1. K2AcLaS4 (space group P2/m), neutral Ac vacancy, 32-atom cell: r2SCAN total spin moment ms of the cell 3 μ_B, largest atomic spin magnetic moment 0.458 μ_B
2. tetragonal SrCa2Al (space group P4/mmm): LDA electronic DOS in a window of about ±0.2 eV centered on the Fermi energy 0.989 states/eV per atom, mean Fermi velocity ⟨vF⟩ 3.309 10⁵ m/s, polycrystalline shear modulus in the Voigt-Reuss-Hill approximation 14.00 GPa, Hill-averaged Young's modulus 35.62 GPa, elastic stiffness coefficient c11 43.21 GPa, elastic stiffness coefficient c12 12.93 GPa